Computed values

Q: What does HSE06@PBE give for MgZn5O6 [Cm]?
A: The theoretical smallest valence-to-conduction band gap at the same k-point is 2.815 eV.

Q: What does rSCAN give for RuTiSi4 [R-3m] (remark: doubtful: it includes the strain energy of another functional's geometry)?
A: The ΔHf is -0.3 eV atom⁻¹.